Simulation summary

CoPd₂K₂S₄ (110) (space group Fmmm), slab thickness = 7.9 Å | LDA | vacuum work function: 4.36 eV
TiPd2Sn, (110) film, about 9 Å thick | HSE06 | vacuum work function: 4.39 eV
Au3In2Sn (space group P21/m), (010) surface, 3.8 Å film | rev-vdW-DF2 | vacuum work function: 4.31 eV
Hf3Co2Cu (space group P4/mmm), (110) surface, 6.7 Å film | PBEsol | vacuum work function: 3.98 eV
NbZr₂HfN₄ (110) (space group P4/mmm), slab thickness = 4.5 Å | r²SCAN+D3(BJ)-ATM | vacuum work function: 2.83 eV
Pd3Au4 (space group Immm), (010) surface, 3.9 Å film | r2SCAN | vacuum work function: 5.19 eV
Zr2Zn2GaAl (space group P-6m2), (11-20) surface, 4.3 Å film | r2SCAN | vacuum work function: 4.36 eV
Cu₂BaSi (100) (space group Pmmn), slab thickness = 6.2 Å | HSE06 | vacuum work function: 3.12 eV
Ta4Ru5Zn (space group P4/mmm), (110) surface, 4.5 Å film | r2SCAN | vacuum work function: 4.56 eV
Ni₂MoTi₃ (110) (space group P4/mmm), slab thickness = 6.6 Å | r²SCAN+rVV10 | vacuum work function: 4.46 eV
NiRu₄Hf₅ (101) (space group P4/mmm), slab thickness = 12.5 Å | r2SCAN | vacuum work function: 3.71 eV
InY₈Se₄ (101) (space group I4/m), slab thickness = 7.5 Å | PBEsol | vacuum work function: 3.00 eV
Ni₂Ru₂Mo (110) (space group I4mm), slab thickness = 5.5 Å | r²SCAN+rVV10 | vacuum work function: 4.81 eV
IrZrAs (101̄0) (space group P6̄2m), slab thickness = 17.0 Å | HSE06 | vacuum work function: 3.63 eV
platinum monoboride, slab cut parallel to the (112̄0) plane, roughly 9 Å in thickness, outermost Pt sites occupied by Pd | PBEsol | vacuum work function: 4.82 eV
In2Au2Sn (space group P21/m), (010) surface, 7.1 Å film | BEEF-vdW | vacuum work function: 4.47 eV
IrGe (100) (space group Pnma), slab thickness = 11.1 Å | r2SCAN | vacuum work function: 4.85 eV
Ca5Au4Ge (space group P4/mmm), (110) surface, 5.0 Å film | optB88-vdW | vacuum work function: 2.89 eV
Ga₂ZnY₃, slab cut parallel to the (110) plane, slab thickness of about 10 Å | HSE06 (remark: doubtful: this k-mesh is coarse for a metal) | vacuum work function: 3.53 eV
TaSnPtS6, sheet | r2SCAN (remark: doubtful) | vacuum work function: 5.27 eV
PdNbHf, slab cut parallel to the (100) plane, around 8 Å in thickness, indices relative to the ordered structure's axes, outermost Pd exchanged for Ni | PBEsol | vacuum work function: 3.67 eV
CuWTa₂, slab cut parallel to the (110) plane, roughly 9 Å in thickness, outermost Cu sites occupied by Pt | HSE06 | vacuum work function: 5.00 eV
InMgCa (101̄0) (space group P6̄2m), slab thickness = 20.7 Å | SG4 | vacuum work function: 3.04 eV
Al₃Co (100) (space group P4₂/mnm), slab thickness = 15.5 Å | OFR2 | vacuum work function: 4.27 eV
LaAuCu2 (space group R3m), (11-20) surface, 6.4 Å film | PBEsol | vacuum work function: 3.54 eV
Pd₂CrO₆, 2D form | TASK | vacuum work function: 7.65 eV
Pd₆PtMo₂ (001) (space group C2/m), slab thickness = 11.6 Å | PBEsol | vacuum work function: 4.97 eV
Ga₄NiTi₅ (110) (space group P4/mmm), slab thickness = 5.9 Å | r2SCAN | vacuum work function: 4.14 eV
V2W5 (space group C2/m), (001) surface, 13.7 Å film | HISS | vacuum work function: 3.91 eV
MnFe7 (space group I4/mmm), (100) surface, 7.9 Å film | vdW-DF2 | vacuum work function: 4.67 eV
Sn₅Se₄ (010) (space group P2₁/c), slab thickness = 8.5 Å | LDA | vacuum work function: 4.56 eV
Al₄Pd₃Mn (110) (space group P4/mmm), slab thickness = 8.4 Å | HSE12 (remark: doubtful) | vacuum work function: 4.73 eV